FeNi₆Pt [Cmcm] ((010)-plane biaxial strain: +1.5%) was studied in PBEsol, where its atomic volume equals 11.4 Å³ per atom.